Calculated properties

MoZrN₂ (space group R3̄m, rhombohedral) by GGA-PBE -> volume 11.1 Å³ per atom